First-principles data

Crystal  Space group  Case  Functional  Remark  Result
Ba-Pt-Pb compound BaPtPb₃  No. 107  -  DFT (PBEsol)  -  average volume per atom 29 Å³ per atom
SrNiCuAl  R3m  -  DFT (PBEsol)  -  intrinsic resistivity at 300 K 12 micro-ohm cm
Fr₂AsOCl₃F₂  No. 8  -  DFT (r2SCAN)  doubtful: two programs disagree under PBEsol  electron effective mass 0.86 m0
Ir5Ni  P4/mmm  +2% biaxial strain in the (110) plane, other dimensions held  hybrid DFT (HSE06)  -  lowest optical phonon frequency at Γ (imaginary shown as negative) 69.50 cm⁻¹
Mg-Pt-In compound MgPt₂In  No. 139  biaxially strained by +1.5% in the (001) plane  DFT (r2SCAN)  -  DOS near E_F (about ±0.2 eV) 0.346 states/eV per atom; average electron speed at the Fermi level 7.863 10⁵ m/s; energy relative to the unstrained structure 4.565 meV/atom; average in-plane stress (σ_xx + σ_yy)/2 (tensile > 0) 2.513 GPa
lithium hafnium chloride  No. 148  -3% uniaxial strain parallel to [112̄0]  r2SCAN+D3(BJ)  without LO-TO splitting  highest Γ-point phonon frequency 343 cm⁻¹
Na2AlH5  P4/mmm  -  DFT (PBEsol)  -  formation enthalpy -0.2 eV atom⁻¹
Al₅P₂As₃  No. 160  -  DFT (PBEsol)  -  single-crystal elastic constant C13 41.27 GPa; single-crystal elastic constant C33 150.7 GPa; single-crystal elastic constant C44 36.89 GPa; Poisson's ratio (Voigt–Reuss–Hill average) 0.272; empirically estimated Vickers hardness 6.329 GPa; longitudinal wave velocity of the polycrystalline aggregate 6.459 km s⁻¹
LiBaSb (lithium barium antimonide)  No. 187  in the unit cell of LiBaAs  rev-vdW-DF2  without LO-TO splitting  highest Γ-point phonon frequency 436 cm⁻¹
Nb-Ga-Al compound Nb₂GaAl₃  No. 166  under 9 GPa  r2SCAN+SOC  -  average volume per atom 15 Å³ per atom
SrSc₂HfO₆ (strontium scandium hafnium oxide)  No. 164  -  PET-OMat-S (machine-learned potential)  -  average volume per atom 14 Å³ per atom
TiCuB (titanium copper boride)  No. 164  -  HISS  -  theoretical band gap E_g 0.0 eV